Computed values

Compound	Space group	System	Theory	Remark	ΔH_sol at saturation [eV]	Relaxation volume ΔV_rel [Å³ per solute atom]
Te4Ti3	No. 12	Cu at infinite dilution	r2SCAN+rVV10	it replaces Ti	0.51	-6.4
G-phase Al12Mn	-	Te at infinite dilution	r²SCAN	it replaces Al	2.25	13.1
C4NSc8	No. 166	dilute O substituting for N	r²SCAN	-	-0.11	-1.1
NiGe2	Cmce	dilute Sb solute	r²SCAN	it replaces Ge	0.54	9.5